BeHgSe2 [Pna2_1, #33], substitutional F impurity at the Se site, lattice site 4a (0.05 0.6 0.67), growth environment most favourable for its incorporation
functional: r²SCAN with HSE06 band edges
defect formation energy at mid-gap: 1.44 eV

(102) tetragonal AISe surface, top layer AgInSe2, then AgInSe2
functional: r²SCAN+rVV10
calculated surface electronic gap: 0.36 eV

(100) scandium oxyiodide surface [C2/m, #12], top layer I, then I and 2 Sc
functional: r²SCAN+rVV10
cleavage energy E_cl: 14.5 meV/Å^2
average surface stress (f_xx + f_yy)/2 (positive in tension): 0.0 N/m

MoSe4W [P-6m2, #187], neutral Mo vacancy, Mo-rich
functional: r²SCAN+rVV10
defect formation enthalpy ΔH_f: 6.09 eV

niobium gallium carbide MAX phase, Nb vacancy migration, path: the easiest
functional: r²SCAN on a learned potential's paths
migration barrier: 4.16 eV

(110) O5SiZn2 surface [Imm2, #44], top layer a half-occupied layer of O, then ZnO
functional: r2SCAN
γ_surf: 1.07 J/m2

CoTa2O6 [P42/mnm], (001) surface, ending in half a plane of CoO2 over TaO2
functional: r²SCAN+U
magnetic moment within the atomic spheres of the uppermost Co atoms: 2.41 Bohr magnetons

ZnWO3F2 [Cmcm], interstitial H
functional: r²SCAN with HSE06 band edges
unpaired electron count at charge +1: 0.00
unpaired electron count at charge 0: 1
unpaired electron count at charge -1: 0.00

monoclinic zirconium(IV) oxide, pair made of the O vacancy and a substitutional Mg impurity at the Zr site
functional: r2SCAN
remark: the host may rearrange around Mg_Zr–v_O(+2)
complex binding energy (isolated defects minus complex) for (Mg_Zr–V_O)^2+ formed from Mg_Zr^0 + V_O^2+: 0.99 eV

wurtzite cadmium(II) selenide [P6_3mc, #186], substitutional Li impurity at the Cd site, in the growth regime where the defect forms most readily
functional: r²SCAN+rVV10 with HSE06 band edges
formation energy at the VBM for charge state +1: 1.24 eV
formation energy at the VBM for charge state 0: 1.07 eV
formation energy at the VBM for charge state -1: 1.17 eV

PtVTe4 [C2/m]
functional: r²SCAN+rVV10
exfoliation energy: 24.3 meV/Å^2
energy cost per atom of exfoliating a layer: 104 meV atom⁻¹
E_exf (lower-energy stacking): 25.5 meV/Å^2
Fermi-level DOS of the isolated layer: 0.33 per eV per atom
Φ_monolayer: 5.07 eV

GeS2 [I-42d], As on Ge's site
functional: r²SCAN with HSE06 band edges
unpaired electron count at charge +1: 0.00
unpaired electron count at charge 0: 1
unpaired electron count at charge -1: 0.00

MgO5Sn2 [Cmcm, #63], substitutional Fe impurity at the Sn site
functional: HSE06
remark: further charges may be stable
(0/+) CTL above the VBM: 0.61 eV
(0/+) CTL below the CBM: 2.99 eV
(-/0) CTL above the VBM: 1.48 eV
(-/0) CTL below the CBM: 2.12 eV

(10-1) lithium triniobate surface [P2_1/c, #14], top layer 4 O, then Nb
functional: r2SCAN
γ_surf: 1.05 J/m2

AgS2Sc [P-3m1, #164], substitutional Zr impurity at the Sc site, in the growth regime where the defect forms most readily
functional: r²SCAN with HSE06 band edges
remark: further charges may be stable
formation energy at the VBM for charge state +1: -0.55 eV
formation energy at the VBM for charge state 0: 1.37 eV

Al4CaS7 [Pmn2_1, #31], substitutional Li impurity at the Ca site, in the growth regime where the defect forms most readily
functional: r²SCAN with HSE06 band edges
defect formation energy at mid-gap: -0.28 eV